Compound & System & Method & Remark & log10 of the reactive uptake coefficient at 300 °C, excluding site blocking by the layer \\
\hline
bond-breaking step CH₃CH₂OH* → CH₃CHOH* + H* on fluorine-precovered rhodium (111), 9.9 F nm⁻² & slab area 1.01 × 10⁻¹⁴ cm² per cell & harmonic transition-state theory on RPBE//rev-vdW-DF2 & any barrier to entering the layer is left out & -9.5 \\
(CH₃)₃CNH₂* → CH₃C(CH₂)(CH₃)NH₂* + H* on Ru(0001) with 1.9 chd per nm² & 1.59 nm² cell, chd: 1,3-cyclohexadiene & harmonic transition-state theory on r2SCAN+rVV10//rev-vdW-DF2 & the same calculation in rev-vdW-DF2 missed its lab check on clean surfaces' barriers; any barrier to entering the layer is left out; may be too fast, as any rise to the separated fragments isn't counted & -0.1 \\
the reaction Ir(CH2CHCH2)(CO)3* → Ir(CH2CHCH2)(CO)2* + CO* on Ir(211) precovered with 2.2 CH2CHCH2 per nm² & 1.82 nm² cell & harmonic transition-state theory on RPBE//rev-vdW-DF2 & may be too fast, as any rise to the separated fragments isn't counted & -8.1 \\
reaction Mo((CH3)3CN)2(N(CH3)2)2* → Mo(CH3C(CH2)(CH3)N)((CH3)3CN)(N(CH3)2)2* + H* on Mo(321) precovered with 7.8 H per nm² & slab area 1.67 × 10⁻¹⁴ cm² per cell & harmonic transition-state theory on RPBE//rev-vdW-DF2 & may be too fast, as any rise to the separated fragments isn't counted & -17.2 \\
the reaction Co(iPr-amd)2* → Co(CH3CH(CH3)NC(CH3)NC(CH3)CH3)(iPr-amd)* + H* on Co/Si-terminated CoSi(100) precovered with 0.6 iPr-amd per nm² & 1.56 nm² cell, iPr-amd: N,N'-diisopropylacetamidinate & harmonic transition-state theory on optB88-vdW//rev-vdW-DF2 & the same calculation in rev-vdW-DF2 missed its lab check on clean surfaces' barriers; DFT didn't follow the whole path; may be too fast, as any rise to the separated fragments isn't counted & 0.0 \\